First-principles data

Q: What does PBE give for In3Ga3AlP7 (indium gallium aluminum phosphide) (#160)?
A: The ΔEf is -0.34 eV/atom.

Q: What does PET-OMat-S (machine-learned potential) give for ordered Si1.5Ge0.5C (#156)?
A: The volume is 13.2 Å³ per atom.

Task: estimate the PET-OMat-S (machine-learned potential) result for Ruddlesden-Popper La2CoO4 (#139) (+1% axial strain in the [100] direction).
Answer: energy difference ΔE with respect to the unstrained lattice 0.618 meV atom⁻¹ and uniaxial stress (+ tensile, − compressive) 1.393 GPa

Q: What does PBE give for VNb5N6 (vanadium niobium nitride) (#187) (+1% isotropic strain within the (11-20) plane)?
A: The DOS near EF (about ±0.4 eV) is 0.278 states/eV per atom, the energy difference ΔE with respect to the unstrained lattice is 3.970 meV atom⁻¹ and the mean biaxial stress (tension positive) is 6.156 GPa.

Q: What does MACE-MPA-0 (machine-learned potential) give for Hf3Zr2CN4 (Immm) (+1.2% biaxial strain in the (001) plane)?
A: The volume is 12.2 Å³ per atom.

Task: estimate the PBE+SOC result for a sheet of WMoSe4 (-0.5% biaxial strain in its plane).
Answer: CBM depth below vacuum 3.64 eV

Task: estimate the PBEsol result for PtCo3SnS2 (R-3m) (+0.8% uniaxial strain along [0001]) (remark: doubtful).
Answer: DOS near EF (about ±0.2 eV) 0.820 states/eV per atom and near-EF spin polarization -7.02 %

Q: What does PBE give for TiTa (Cmmm)?
A: The DOS near EF (about ±0.2 eV) is 1.804 states/eV per atom and the average Fermi velocity is 3.487 10⁵ m/s.

Q: What does SevenNet-l3i5 (machine-learned potential) give for VNbO4 (Pmmm) (+0.5% biaxial strain in the (001) plane)?
A: The volume is 11.7 Å³ per atom.

Q: What does PBEsol give for Hf2VN3 (hafnium vanadium nitride) (#11)?
A: The volume is 10.5 Å³ per atom.

Task: estimate the PBEsol result for an isolated sheet of HfW2S3Se3 (remark: doubtful).
Answer: CBM depth below vacuum 5.35 eV

Task: estimate the MACE-MPA-0 (machine-learned potential) result for Mg4ZrSiO8 (#12).
Answer: ΔEf -2.90 eV/atom

Task: estimate the PBE+U result for intermetallic GdNi4Cd2 (#140).
Answer: lattice parameter along the a axis 7.432 Å and c-axis lattice parameter 8.431 Å

Q: What does PBE give for GeSi2N4 (#6) (-2% axial strain in the [001] direction)?
A: The volume is 11.2 Å³ per atom.

Q: What does PBEsol give for an isolated sheet of ordered W0.5Mo0.5S2 (biaxial strain ε∥ = +1.5%)?
A: The minimum optical phonon frequency ω_min at the Γ point (imaginary modes negative) is 139.7 cm^-1.

Q: What does revPBE give for ordered W0.5Mo0.5N (#12) (-1% axial strain in the [010] direction) (remark: doubtful: the average over energy may be far from the value at the Fermi level itself, and can even change the other way)?
A: The DOS near EF (about ±0.4 eV) is 0.459 states/eV per atom.

Task: estimate the PBEsol result for intermetallic CoNi2Al3 (#123) (+2% isotropic strain within the (001) plane).
Answer: perpendicular strain ε⊥ along the (001) normal -2.089 %

Task: estimate the SevenNet-0 (machine-learned potential) result for ordered Sn0.25Si0.75 (#51) (+3% axial strain in the [010] direction).
Answer: energy difference ΔE with respect to the unstrained lattice 4.937 meV atom⁻¹ and uniaxial stress (+ tensile, − compressive) 2.291 GPa

Task: estimate the PBE result for TaSiCSn (#25) (-1.6% isotropic strain within the (001) plane).
Answer: volume 16.8 Å³ per atom

Q: What does PBE give for cadmium sulphide (CdS) (#187)?
A: The DOS near EF (about ±0.4 eV) is 0.188 states/eV per atom.

Q: What does HSE06@PBE give for Cd4S3Te (Cm) (at 4 GPa)?
A: The calculated band-gap energy is 1.24 eV.

Q: What does SevenNet-0 (machine-learned potential) give for ordered W0.75Mo0.25Fe2 (#156)?
A: The compression modulus is 283 GPa.

Task: estimate the PET-MAD-S 1.6 (machine-learned potential) result for CsTlF2 (P4/mmm).
Answer: volume 24.5 Å³ per atom

Task: estimate the SevenNet-0 (machine-learned potential) result for Be3ZnO3Se (#6) (remark: without LO-TO splitting).
Answer: ω_max(Γ) 810 cm^-1